Task: estimate the ωB97M-V//ωB97X-D3(BJ) result for the gas-phase dissociative electron attachment e⁻ + SbO2Br → SbOBr⁻ + O (remark: not checked against measurements).
Answer: thermodynamic energy threshold E_thr at 0 K 0.05 eV

Q: What does ωB97X-D3(BJ) give for gaseous InFBr⁺ (singlet, cation of: bromofluoroindium)?
A: The zero-point energy EZP is 0.078 eV.

Q: What does r2SCAN+rVV10 give for the reaction O-H* + Al(OiPr)3 → O-Al(OiPr)2* + iPrOH (first ligand exchange) on OH-terminated α-Al2O3(0001) with a bridging-OH coverage of 15.3 per nm² (1.37 nm² supercell) (remark: not checked against measurements)?
A: The adsorption energy before reaction, E(adsorbed) − E(separated) is -3.02 eV and the reaction energy at the most stable site found, from separated reactants to separated products is -2.09 eV.

Q: What does r²SCAN give for the F_O–H_i center in monoclinic ZrO2 in P21/c (O site (3 × Zr, 2.05–2.16 Å), q = 0) (remark: such values missed their lab check)?
A: The initial-state O 1s core-level binding energy shift relative to the pristine crystal for an atom 3.0 Å from the defect center is 0.12 eV, the initial-state O 1s core-level binding energy shift relative to the pristine crystal for an atom 3.2 Å from the defect center is -0.05 eV, the initial-state O 1s core-level binding energy shift relative to the pristine crystal for an atom 3.4 Å from the defect center is 0.01 eV and the initial-state contribution to the O 1s XPS binding-energy shift from the pristine crystal, averaged over 2 atoms 4.5 Å from the defect centre is 0.21 eV.